Computed values

formula & system & functional & adsorbate–substrate bond distance d(Cl–Ru) [Å] & z − z(top heavy atom of the adsorbate-free surface) [Å] \\
\hline
(0001) face of ruthenium with 25% of its hcp hollows filled by oxygen in a 2×2 superstructure & Cl atom (bonded to 3 Ru of the surface) of adsorbed atomic Cl, coverage 0.99 per nm² & r2SCAN+rVV10 & 2.48 & 0.8 \\